Task: estimate the harmonic transition-state theory on r2SCAN+rVV10//rev-vdW-DF2 result for the reaction Ru(PhEt)(chd)* → Ru(cyclo[C(CH2CH2)CHCHCHCHCH])(chd)* + H* on Ru(10-15) precovered with 1.2 PhEt per nm² (1.69 nm² cell, PhEt: ethylbenzene, chd: 1,3-cyclohexadiene) (remark: the same calculation in rev-vdW-DF2 missed its lab check on clean surfaces' barriers; may be too fast, as any rise to the separated fragments isn't counted).
Answer: log10 of the reaction probability per collision from the gas (300 °C, if the layer doesn't block it) 0.0

Task: estimate the harmonic transition-state theory on optB88-vdW//rev-vdW-DF2 result for the surface reaction MoO2I2_ads → MoOI2_ads + O_ads on Mo(321) with 5.4 × 10¹⁴ cm⁻² of preadsorbed Si (surface cell area 1.11 nm²) (remark: the same calculation in rev-vdW-DF2 missed its lab check on clean surfaces' barriers; may be too fast, as any rise to the separated fragments isn't counted).
Answer: log10 of the reaction probability per collision from the gas (300 °C) 0.0

Task: estimate the harmonic transition-state theory on rev-vdW-DF2 result for CH3CH2OH* → CH3CHOH* + H* on Ir(111) precovered with 1.9 hfac nm⁻² (1.61 nm² cell, hfac: hexafluoroacetylacetonate) (remark: this method missed its lab check on clean surfaces' barriers; the barrier may be too high, as the path starts above the reactants' lowest state; any barrier to entering the layer is left out).
Answer: log10 of the reaction probability per collision from the gas (300 °C, if the layer doesn't block it) -2.9

Q: What does harmonic transition-state theory on rev-vdW-DF2 give for the reaction Cu(hfac)(cod)* → Cu(cod)* + hfac* on Al-terminated θ-CuAl2(001) precovered with 1.6 hfac per nm² (1.83 nm² cell, cod: 1,5-cyclooctadiene, hfac: hexafluoroacetylacetonate) (remark: this method missed its lab check on clean surfaces' barriers; the barrier may be far too high, as the path may not begin at the reactant's lowest pose; the surface itself rearranges; the layer rearranges into a higher form than its reference, and a lower one may exist; may be too fast, as any rise to the separated fragments isn't counted)?
A: The log10 of the reaction probability per collision from the gas (300 °C, if the layer doesn't block it) is 0.0.

Task: estimate the harmonic transition-state theory on optB88-vdW//rev-vdW-DF2 result for the reaction Ti(N(CH3)2)2Cl2* → Ti(N(CH3)2)2Cl* + Cl* on Si-terminated C54-TiSi2(111) precovered with 8.8 Cl per nm² (surface cell area 1.36 nm²) (remark: the same calculation in rev-vdW-DF2 missed its lab check on clean surfaces' barriers; the barrier may be too high, as the path starts above the reactants' lowest state; the saddle has no imaginary mode on a rigid slab; the surface itself rearranges; counts from the reactant's rearranged layer; the top may be too high, as its layer is in a higher form than the reactant's; the search may have missed a lower arrangement of the layer; may include a further rebuilding of the surface; may be too fast, as any rise to the separated fragments isn't counted).
Answer: log10 of the reaction probability per collision from the gas (300 °C, if the layer doesn't block it) -17.0

Task: estimate the harmonic transition-state theory on r2SCAN+rVV10//rev-vdW-DF2 result for the reaction MoOCl4* → MoOCl3* + Cl* on Si-terminated tetragonal MoSi2(112) precovered with 5.6 I per nm² (1.24 nm² cell) (remark: the same calculation in rev-vdW-DF2 missed its lab check on clean surfaces' barriers; the surface itself rearranges; the layer rearranges into a higher form than its reference, and a lower one may exist; the search may have missed a lower arrangement of the layer; any barrier to entering the layer is left out; may be too fast, as any rise to the separated fragments isn't counted).
Answer: log10 of the reaction probability per collision from the gas (300 °C, if the layer doesn't block it) 0.0

Task: estimate the harmonic transition-state theory on rev-vdW-DF2 result for the reaction Rh(C2H4)2(Cp)* → Rh(cyclo[CCHCHCHCH])(C2H4)2* + H* on Rh(100) (remark: this method missed its lab check on barriers; the barrier may be far too high, as the path may not begin at the reactant's lowest pose).
Answer: log10 of the reaction probability per collision from the gas (300 °C) 0.0

Task: estimate the harmonic transition-state theory on RPBE//rev-vdW-DF2 result for the reaction NiCp(NO)* → Ni(cyclo[CCHCHCHCH])(NO)* + H* on Ni-terminated δ-Ni2Si(100) (axes b < a < c) precovered with 3.8 Cl per nm² (1.05 nm² cell) (remark: the layer rearranges into a higher form than its reference, and a lower one may exist; no saddle was found on the path; may be too fast, as any rise to the separated fragments isn't counted).
Answer: log10 of the reaction probability per collision from the gas (300 °C, if the layer doesn't block it) -13.0

Task: estimate the harmonic transition-state theory on rev-vdW-DF2 result for the reaction TiCpCl3* → Ti(cyclo[CCHCHCHCH])Cl3* + H* on Al-terminated Al3Ti(110) precovered with 17.1 H per nm² (surface cell area 1.4 nm²) (remark: this method missed its lab check on clean surfaces' barriers; the surface itself rearranges; the layer rearranges into a higher form than its reference, and a lower one may exist; the search may have missed a lower arrangement of the layer; any barrier to entering the layer is left out; may be too fast, as any rise to the separated fragments isn't counted).
Answer: log10 of the reaction probability per collision from the gas (300 °C, if the layer doesn't block it) -5.0

Q: What does harmonic transition-state theory on RPBE//rev-vdW-DF2 give for the reaction Ti(N(CH3)2)2Cl2* → Ti(N(CH3)2)2Cl* + Cl* on Al-terminated γ-TiAl(110) precovered with 6.6 H per nm² (surface cell area 1.37 nm²) (remark: counts from the reactant's rearranged layer; may be too fast, as any rise to the separated fragments isn't counted)?
A: The log10 of the reaction probability per collision from the gas (300 °C, if the layer doesn't block it) is -7.0.

Q: What does harmonic transition-state theory on rev-vdW-DF2 give for the reaction SiCl4* → SiCl3* + Cl* on Si-terminated CoSi2(111) precovered with 3.4 acac per nm² (1.49 nm² cell, acac: acetylacetonate) (remark: this method missed its lab check on clean surfaces' barriers; the layer has a lower arrangement that the search missed; the barrier may be too high, as the path starts above the reactants' lowest state; the surface itself rearranges; counts from the reactant's rearranged layer; the top may be too high, as its layer is in a higher form than the reactant's; the barrier may be too low, as DFT didn't follow the whole path; may be too fast, as any rise to the separated fragments isn't counted)?
A: The log10 of the reaction probability per collision from the gas (300 °C, if the layer doesn't block it) is -9.5.

Task: estimate the harmonic transition-state theory on rev-vdW-DF2 result for the reaction AlH3(N(CH3)3)* → AlH3* + N(CH3)3* on Al/Ni-terminated NiAl(110) precovered with 3.0 (EtCp) per nm² (1.64 nm² cell) (remark: this method missed its lab check on clean surfaces' barriers; the layer rearranges into a higher form than its reference, and a lower one may exist; any barrier to entering the layer is left out; only an estimate, as no saddle converged; may be too fast, as any rise to the separated fragments isn't counted).
Answer: log10 of the reaction probability per collision from the gas (300 °C, if the layer doesn't block it) -2.6

Q: What does harmonic transition-state theory on RPBE//rev-vdW-DF2 give for the reaction SiH4* → SiH3* + H* on Si-terminated IrSi(011) (axes b < a < c) precovered with 2.5 CH2CHCH2 per nm² (1.57 nm² cell) (remark: any barrier to entering the layer is left out)?
A: The log10 of the reaction probability per collision from the gas (300 °C, if the layer doesn't block it) is -9.9.

Task: estimate the harmonic transition-state theory on rev-vdW-DF2 result for the reaction Ru(C6H6)(chd)* → Ru(cyclo[CCHCHCHCHCH])(chd)* + H* on Al-terminated RuAl(100) precovered with 1.9 CH3CH(CH2)CH3 per nm² (1.61 nm² cell, chd: 1,3-cyclohexadiene) (remark: this method missed its lab check on clean surfaces' barriers; the barrier may be too low, as DFT didn't follow the whole path; any barrier to entering the layer is left out; may be too fast, as any rise to the separated fragments isn't counted).
Answer: log10 of the reaction probability per collision from the gas (300 °C, if the layer doesn't block it) -2.0

Task: estimate the harmonic transition-state theory on r2SCAN+rVV10//rev-vdW-DF2 result for the reaction SiHCl3* → SiCl3* + H* on Ni/Si-terminated NiSi(111) precovered with 1.9 (EtCp) per nm² (1.54 nm² cell) (remark: the same calculation in rev-vdW-DF2 missed its lab check on clean surfaces' barriers; any barrier to entering the layer is left out; the saddle is mainly another motion than the bond's breaking; may be too fast, as any rise to the separated fragments isn't counted).
Answer: log10 of the reaction probability per collision from the gas (300 °C, if the layer doesn't block it) -2.0

Task: estimate the harmonic transition-state theory on r2SCAN+rVV10//rev-vdW-DF2 result for the step HCl* → Cl* + H* on the Si-terminated NiSi2(111) surface with a Cl precoverage of 5.2 nm⁻² (surface cell area 1.15 nm²) (remark: the same calculation in rev-vdW-DF2 missed its lab check on clean surfaces' barriers; any barrier to entering the layer is left out).
Answer: log10 of the reaction probability per collision from the gas (300 °C, if the layer doesn't block it) -2.0

Task: estimate the harmonic transition-state theory on RPBE//rev-vdW-DF2 result for H–I bond cleavage (HI* → H* + I*) on the O-covered (14.5 atoms/nm²) Si termination of tetragonal WSi2(112) (surface cell area 1.24 nm²) (remark: the layer has a lower arrangement that the search missed; the barrier may be too high, as the path starts above the reactants' lowest state; the surface itself rearranges; the layer rearranges into a higher form than its reference, and a lower one may exist; may include a further rebuilding of the surface).
Answer: log10 of the reaction probability per collision from the gas (300 °C, if the layer doesn't block it) -22.7

Q: What does harmonic transition-state theory on RPBE//rev-vdW-DF2 give for the reaction C2H2* → 2 CH* on Al/Co-terminated CoAl(110) precovered with 4.4 AlCl per nm² (surface cell area 0.91 nm²) (remark: the barrier may be too high, as the path starts above the reactants' lowest state; any barrier to entering the layer is left out)?
A: The log10 of the reaction probability per collision from the gas (300 °C, if the layer doesn't block it) is -0.4.

Q: What does harmonic transition-state theory on RPBE//rev-vdW-DF2 give for Al(CH3)2Cl* → Al(CH3)2* + Cl* on Al/Sc-terminated Al3Sc(111) with 3.0 Cp/nm² preadsorbed (surface cell area 2.03 nm²) (remark: the saddle has no imaginary mode on a rigid slab; the surface itself rearranges; may include a further rebuilding of the surface; may be too fast, as any rise to the separated fragments isn't counted)?
A: The log10 of the reaction probability per collision from the gas (300 °C, if the layer doesn't block it) is -13.7.

Task: estimate the harmonic transition-state theory on rev-vdW-DF2 result for the reaction HCN* → CH* + N* on Si-terminated NbSi2(10-12) precovered with 3.9 Cl per nm² (1.53 nm² cell) (remark: this method missed its lab check on clean surfaces' barriers; the barrier may be far too high, as the path may not begin at the reactant's lowest pose; any barrier to entering the layer is left out).
Answer: log10 of the reaction probability per collision from the gas (300 °C, if the layer doesn't block it) 0.0

Q: What does harmonic transition-state theory on rev-vdW-DF2 give for H transfer to the surface (SiH2Cl2* → SiHCl2* + H*) on the Si-terminated Mo3Si(110) slab with a preadsorbed F layer of 14.8 atoms nm⁻² (surface cell area 1.35 nm²) (remark: this method missed its lab check on clean surfaces' barriers; the layer has a lower arrangement that the search missed; the surface itself rearranges; counts from the reactant's rearranged layer; may include a further rebuilding of the surface)?
A: The log10 of the reaction probability per collision from the gas (300 °C, if the layer doesn't block it) is -14.3.